Computed values

AsTe16Se7O56 in Cm, (20-1)-oriented surface / r²SCAN+rVV10 / surface energy γ 0.4 J/m^2
ErCu2Ge2 in I4/mmm, (104)-oriented surface / r2SCAN / surface energy γ 1.2 J/m^2
Zr9O2N4 in C2/m, (10-3)-oriented surface / PBEsol / surface energy γ 1.7 J/m^2
ordered CuAlTe0.5S1.5 in C2, (20-1)-oriented surface / r2SCAN / surface energy γ 0.5 J/m^2
IrPS in P2_13, (511)-oriented surface / r2SCAN (remark: may be polar) / surface energy γ 2.0 J/m^2
Pd4Au3Ga in I4/mmm, (101) surface / r2SCAN / surface energy γ 1.4 J/m^2
ordered Hf0.5Ti1.5N in Amm2, (010)-oriented surface / r2SCAN / surface energy γ 2.4 J/m^2
Ca7Ti8SnO24 in I-4m2, (101) surface / r2SCAN / surface energy γ 1.1 J/m^2
K2Sn2S3 in I213, (100) surface / r²SCAN+rVV10 / surface energy γ 0.3 J/m^2
CaFe4Al8 in I4/mmm, (110)-oriented surface / r2SCAN / surface energy γ 1.7 J/m^2
La2Ti3O9 in C2/m, (110)-oriented surface / r2SCAN / surface energy γ 1.1 J/m^2
Ti3Nb2Ga3 in P6_3/mcm, (10-10)-oriented surface / r2SCAN / surface energy γ 2.1 J/m^2
filled beta-Mn-type Mo3Ni2N, (111)-oriented surface, spin polarization neglected / r2SCAN / surface energy γ 2.9 J/m^2
Ag3BiTe4 in C2/m, (001) surface / r²SCAN+rVV10 / surface energy γ 0.5 J/m^2
Bi2InSe4 in R-3m, (0001) surface / r²SCAN+rVV10 / surface energy γ 0.2 J/m^2
Ru7IrO16 in Immm, (100)-oriented surface / r2SCAN / surface energy γ 1.4 J/m^2